DFT results

r2SCAN meta-GGA run on Y5P4S (I4/m), (110) surface, 12.5 Å film finished: mean distance to the nearest neighbour = 2.713 Å, distance between the film's outermost nuclei = 11.46 Å, shortest distance between two atoms = 2.611 Å
r2SCAN meta-GGA run on Ti3N (P6322), neutral Ti vacancy, 24-atom cell, N-rich finished: formation energy = 2.40 eV
HSE12 run on orthorhombic CoCuPt2NiAl5 (Amm2) finished: density of states within about 0.4 eV of the Fermi level = 0.203 states/eV per atom, spin polarisation near the Fermi level = -3.01 %, largest spin moment on one atom = 1.635 μB
PET-OMAD-S (machine-learned potential) run on monoclinic Sc3SeTeS (C2/c) finished: transverse speed of sound in a polycrystal = 2.959 km/s, elastic Debye temperature = 359.9 K
r2SCAN meta-GGA run on monoclinic ordered Cs2S0.5Te0.25Se0.25 (C2/m) finished: formation energy = -1.24 eV/atom
DFT (PBEsol) run on monoclinic Co4Pd2PtMn2 (C2/m) finished: net magnetic moment = 1.62 μB/atom
r2SCAN+rVV10 run on triclinic ordered CdSn0.5Ge0.5P1.5As0.5 (P1) (remark: doubtful: it includes the strain energy of another functional's geometry) finished: energy of mixing from Cd2Ge2P3As and Cd2Sn2P3As in the C2 structure = 3.605 meV/atom
r2SCAN+rVV10 run on tetragonal MoFeIr6 (P4/mmm), neutral Mo monovacancy (V_Mo), 32-atom simulation cell, with respect to the elemental phases (remark: not the ground state; doubtful: it includes the strain energy of another functional's geometry) finished: formation energy = 3.63 eV
DFT-LDA run on Nb2SC MAX phase, Te dopant on a S site (Te_S), 1-in-8 replacement finished: density of states within about 0.4 eV of the Fermi level = 0.457 states/eV per atom
SCAN+rVV10 run on tetragonal MgAu6 (P4/mmm), Ag dopant on an Au site (Ag_Au) (8-fold site), 1-in-24 replacement (remark: doubtful: it includes the strain energy of another functional's geometry) finished: substitution energy = 0.02 eV
r2SCAN meta-GGA run on orthorhombic ordered YSc1.5In0.5N3 (Pmm2) finished: lattice constant a = 3.308 Å, lattice constant b = 4.679 Å, lattice constant c = 9.911 Å
HSE06 hybrid DFT run on tetragonal CaIn6Sn (P4/mmm), Cd dopant on an In site (Cd_In) (site 1 of 2), 1-in-24 replacement (remark: doubtful) finished: density of states within about 0.4 eV of the Fermi level = 0.374 states/eV per atom
HSE06 hybrid DFT run on monoclinic LaBrI2 (P21/m), neutral Li interstitial (Li_i), 32-atom host supercell finished: calculated gap between filled and empty levels = 0.000 eV
vdW-DF-cx run on monoclinic HfVO4(100) (C2/m), thickness t = 12.1 Å finished: largest spin moment on one atom = 0.931 μB
DFT-LDA run on orthorhombic AlB2PAs2 (Imm2) finished: volume = 15.4 Å³/atom
r2SCAN+D3(BJ) run on monoclinic RhClI2 (C2/m), two-dimensional structure, 1 monolayer finished: cleavage energy = 0.22 J/m2
HSE06 hybrid DFT run on RhAsS (Pca21), Ni substituting for Rh, 1 in 8 finished: calculated gap between filled and empty levels = 0.000 eV, net spin moment of the cell = 1 μB, largest spin moment on one atom = 0.998 μB
DFT-LDA run on hexagonal La4MnOS6 (P63mc), N dopant on an O site (N_O), 1-in-4 replacement (remark: not the ground state) finished: net spin moment of the cell = 19 μB, largest spin moment on one atom = 4.499 μB
r2SCAN meta-GGA run on cubic Fe2AlGe (Fm-3m), Sb dopant on a Ge site (Sb_Ge), 1-in-8 replacement finished: lattice constant a = 5.692 Å, mean distance from the doped site to its 8 nearest neighbours = 2.505 Å, change in volume per atom = 1.686 %
BEEF-vdW run on hexagonal CoCN2 (P63/mmc), neutral Co monovacancy (V_Co), 32-atom host supercell finished: density of states within about 0.4 eV of the Fermi level = 0.315 states/eV per atom
DFT (PBEsol) run on hexagonal ZrCoGa(10-10) (P-62m), thickness t = 7.9 Å finished: surface energy = 2.12 J/m2
HSE06 hybrid DFT run on rhombohedral Sc3Rh4Cu (R-3m), neutral Sc-on-Rh antisite (Sc_Rh) (14-fold site), 32-atom simulation cell, with respect to the elemental phases (remark: doubtful: it includes the strain energy of another functional's geometry) finished: formation energy = 2.18 eV
HSE06 hybrid DFT run on trigonal AgCu4Al3(11-20) (P3m1), thickness t = 6.8 Å finished: density of states within about 0.2 eV of the Fermi level = 0.245 states/eV per atom
PET-OMat-S (machine-learned potential) run on α-As₂Te₃ (C2/m, no. 12), Au-for-Te substitution (site 3 of 3), 1 out of 18 (remark: doubtful: it includes the strain energy of another functional's geometry) finished: substitution energy = 0.83 eV